Compound & System & Functional & Remark & Result \\
\hline
α-cristobalite SiO2(101) with 4.9 single silanols per nm² & band of the O-H stretch of OH bonded to Hf and Zn (one mode per cell) at the reacting site after the step Hf-O-H* + ZnEt2 → Hf-O-ZnEt* + C2H6 (earlier: HfCl4 binds at O-H and loses Cl as HCl, then H2O replaces the grafted group's Cl with OH, releasing HCl (three times)), 1.6 nm² cell & PBEsol & not checked against measurements; another conformer than in r2SCAN+rVV10; the product may have lower forms; rough, from few k-points & IR intensity per cell summed over both in-plane directions 52 km/mol \\
dimerized Ge(100) slab (2×1 reconstruction, one terminal H per dimer atom) & band of the antisymmetric deformation of CH3 bonded to N (the lower in wavenumber of 2 such; 3 modes per cell) at the reacting site after the step Ge-H* + Hf(NEtMe)4 → Ge-Hf(NEtMe)3* + HNEtMe, 1.3 nm² cell & r²SCAN+rVV10 & not checked against measurements; the product may have lower forms & infrared intensity I_⊥ (per cell, field perpendicular to the surface plane) 4.3 km/mol \\
amorphous Al2O3 surface model (OH coverage = 7.2 nm⁻²) & band of the O-H stretch of hydrogen-bonded OH bonded to two Al (the lower in wavenumber of 2 such; one mode per cell) at the reacting site after the step O-H* + HfCl4 → O-HfCl3* + HCl, 1.1 nm² cell & rev-vdW-DF2 & not checked against measurements; one small patch, and a learned potential made the glass; other bonds also changed, which the equation doesn't show; the product may have lower forms & infrared intensity I_⊥ (per cell, field perpendicular to the surface plane) 0.2 km/mol \\
O/Mo(110) (2×1), 0.5 ML in threefold hollow sites & band of the bend of NH bonded to two Mo and N (the higher in wavenumber of 2 such; one mode per cell) at the reacting site after the step N2H4 → NHNH2* + H* (N2H4 dissociates at a bond to H), 1.1 nm² cell & rev-vdW-DF2 & not checked against measurements; the product may have lower forms & infrared intensity I_⊥ (per cell, field perpendicular to the surface plane) 0.0 km/mol \\
clean a-InGaZnO4 & band of the Al-C stretch of CH3 bonded to Al (mixed with the motion of the slab's own bonds; one mode per cell) at the reacting site after the step AlMe2* → AlMe* + Me* (earlier: AlMe3 monomer dissociates at its bond to Me), 1.2 nm² cell & PBEsol & not checked against measurements; one small patch, and a learned potential made the glass; the product may have lower forms; rough, from few k-points & IR intensity per cell summed over both in-plane directions 140 km/mol \\
adsorbate-free Ru(0001) & band of the antisymmetric C-H stretch of CH3 bonded to Si (2 modes per cell) at the reacting site before the step SiMe3* → SiMe2* + Me* (earlier: SiMe3(NMe2) dissociates at its bond to NMe2), 1.0 nm² cell & PBEsol & not checked against measurements & infrared intensity I_⊥ (per cell, field perpendicular to the surface plane) 2.5 km/mol \\
clean 2×1-reconstructed Si(001) surface & band of the antisymmetric Ge-H stretch of GeH2 bonded to Ge and Si (one mode per cell) at the reacting site after the step Ge2H6(g) → Ge2H5* + H* (at neighbouring atoms of two dimers in one row (bare Si and bare Si)), 2.4 nm² cell & r²SCAN+rVV10 & not checked against measurements; the product may have lower forms & infrared intensity I_⊥ (per cell, field perpendicular to the surface plane) 5.4 km/mol \\
β-Si3N4(0001) with NH2 and NH coverages of 6.0 and 6.0 nm⁻² & band of the N-H stretch of hydrogen-bonded NH bonded to two B and Si (one mode per cell) at the reacting site after the step N-H* + B2H6 → N-B2H5* + H2, 1.5 nm² cell & r²SCAN+rVV10 & not checked against measurements; the product may have lower forms & infrared intensity I_⊥ (per cell, field perpendicular to the surface plane) 75 km/mol \\
hydroxylated m-HfO2(-111) with 2.3 terminal and 2.3 bridging OH groups per nm² & band of the antisymmetric Hf-O stretch of O bonded to three Hf and Mo (mixed with the Hf-O stretch of OH bonded to two Hf; the higher in wavenumber of 2 such; one mode per cell) at the reacting site after the step O-H* + MoF6 → O-MoF5* + HF, 1.3 nm² cell & r²SCAN+rVV10 & not checked against measurements; other bonds also changed, which the equation doesn't show; the product may have lower forms; less sure, as it couples to atoms that were held & infrared intensity I_⊥ (per cell, field perpendicular to the surface plane) 8.6 km/mol \\
Y2O3(111) (bixbyite, hydroxylated, 3.1 bridging OH/nm²) & band of the umbrella of CH3 bonded to Si (3 modes per cell) at the reacting site after the step O-H* + SiMe3(NMe2) → O-SiMe3* + HNMe2, 1.9 nm² cell & rev-vdW-DF2 & not checked against measurements; the product may have lower forms & infrared intensity I_⊥ (per cell, field perpendicular to the surface plane) 19 km/mol \\
hydroxylated hexagonal La2O3(0001), with 10.0 OH per nm² & band of the O-H stretch of weakly hydrogen-bonded OH bonded to three La (the higher in wavenumber of 2 such; one mode per cell) at the reacting site before the step O-H* + O-HfCl3* → (O)2HfCl2* + HCl (earlier: HfCl4 binds at O-H and loses Cl as HCl), 1.2 nm² cell & PBEsol & not checked against measurements; one of several forms of this termination; rough, from few k-points & IR intensity per cell summed over both in-plane directions 290 km/mol \\
adsorbate-free Ir(111) & band of the C-H stretch of CH bonded to two C, Ir and Ru (one mode per cell) at the reacting site after the step Ru(EtCp)2 → C14H17Ru* + H* (Ru(EtCp)2 dissociates at a C-H bond of an ethyl's CH3), 1.0 nm² cell & r²SCAN+rVV10 & not checked against measurements; the product may have lower forms & infrared intensity I_⊥ (per cell, field perpendicular to the surface plane) 4.2 km/mol \\